Calculated properties

PBEsol (partly with r²SCAN force constants) + T-matrix and Boltzmann transport gives Ti_{Si} in 3C-SiC in #216 (neutral defects at 1e20 cm⁻³) (remark: the same calculation in r2SCAN missed its lab check; may not be converged in the phonon mesh; from a small supercell, whose images affect the defect strongly) a LTC at 300 K with the defect modelled solely by its mass difference ΔM of 349 W/mK and a phonon thermal conductivity at 300 K with defect-induced force-constant changes but no mass difference of 317 W/mK.